* Ni3Ga in Pm-3m, complex stacking fault on (111), with a shift of 1/6[11-2], after sliding sideways from the ideal structure: PBEsol on r²SCAN geometries (remark: the same calculation in r2SCAN missed its lab check) fault energy per unit area 135 mJ/m²